{"compound": "first TS of aqueous Si–N bond scission in the silicon nitride cluster model SiF3–NHSiF3 by the F⁻ anion", "system": "3 further explicit waters, etchant at 1 mol/L, associative path; at this point: Si-F forms", "method": "ωB97M-V/SMD//B3LYP-D4", "Wiberg bond order (WBO) of the silicon–nitrogen bond to the leaving group": 0.79, "q_IAO(central Si) [e]": 2.09, "IAO partial charge of the leaving nitrogen atom [e]": -1.26, "forming-bond Si–F Wiberg index": 0.05}
{"compound": "fourth transition state in the aqueous cleavage of the Si-N bond of Si(CH3)(NH2)2-NHSiH3 (a cluster model of SiCN) by water (helped by NH3)", "system": "3 further explicit waters, etchant at 1 mol/L, associative path; at this point: H transfer", "method": "ωB97M-V/SMD//B3LYP-D4", "Wiberg bond order (WBO) of the silicon–nitrogen bond to the leaving group": 0.41, "q_IAO(central Si) [e]": 1.66, "IAO partial charge of the leaving nitrogen atom [e]": -0.95}
{"compound": "first saddle point for H3O⁺ acid hydrolysis of the Si-N bond of Si(NH2)2(OH)-NHSiH3, a cluster model of silicon nitride, in water", "system": "2 further explicit waters, etchant at 1 mol/L, associative path; at this point: Si-O forms", "method": "ωB97M-V/SMD//B3LYP-D4", "Wiberg bond order (WBO) of the silicon–nitrogen bond to the leaving group": 0.80, "q_IAO(central Si) [e]": 1.81, "IAO partial charge of the leaving nitrogen atom [e]": -1.20, "forming-bond Si–O Wiberg index": 0.16}
{"compound": "third intermediate in the aqueous cleavage of the Si-N bond of SiF3-NHSiF3 (a cluster model of silicon nitride) by F⁻", "system": "3 further explicit waters, etchant at 1 mol/L, associative path; at this point: adduct", "method": "ωB97M-V/SMD//B3LYP-D4", "Wiberg bond order (WBO) of the silicon–nitrogen bond to the leaving group": 0.34, "q_IAO(central Si) [e]": 1.97, "IAO partial charge of the leaving nitrogen atom [e]": -1.00, "WBI of the newly formed Si–O bond": 0.59}
{"compound": "the second intermediate in the aqueous cleavage of the Si-N bond of Si(NH2)2(OH)-NHSiH3 (a cluster model of silicon nitride) by F⁻", "system": "2 further explicit waters, etchant at 1 mol/L, associative path; at this point: adduct", "method": "ωB97M-V/SMD//B3LYP-D4", "Wiberg bond order (WBO) of the silicon–nitrogen bond to the leaving group": 0.33, "q_IAO(central Si) [e]": 1.81, "IAO partial charge of the leaving nitrogen atom [e]": -0.97, "WBI of the newly formed Si–F bond": 0.49}
{"compound": "fifth intermediate in the aqueous cleavage of the Si-N bond of SiF2-NH in the ring SiF2NH(SiH2NH)3 (a cluster model of silicon nitride) by water (helped by H3PO4)", "system": "3 further explicit waters, etchant at 1 mol/L, associative path; at this point: adduct", "method": "ωB97M-V/SMD//B3LYP-D4", "Wiberg bond order (WBO) of the silicon–nitrogen bond to the leaving group": 0.46, "q_IAO(central Si) [e]": 1.85, "IAO partial charge of the leaving nitrogen atom [e]": -0.94}
{"compound": "the second intermediate in the aqueous cleavage of the Si-N bond of Si(NH2)2(OH)-NH2 (a cluster model of silicon nitride) by HF with H3PO4", "system": "3 further explicit waters, etchant at 1 mol/L, its parts already together, associative path; at this point: adduct", "method": "ωB97M-V/SMD//B3LYP-D4", "Wiberg bond order (WBO) of the silicon–nitrogen bond to the leaving group": 0.42, "q_IAO(central Si) [e]": 1.82, "IAO partial charge of the leaving nitrogen atom [e]": -0.78, "WBI of the newly formed Si–F bond": 0.49}
{"compound": "the first intermediate in the aqueous cleavage of the Si-N bond of SiF3-NHSi(NH2)3 (a cluster model of silicon nitride) by HF", "system": "3 further explicit waters, etchant at 1 mol/L, associative path; at this point: adduct", "method": "ωB97M-V/SMD//B3LYP-D4", "Wiberg bond order (WBO) of the silicon–nitrogen bond to the leaving group": 0.75, "q_IAO(central Si) [e]": 2.00, "IAO partial charge of the leaving nitrogen atom [e]": -1.20}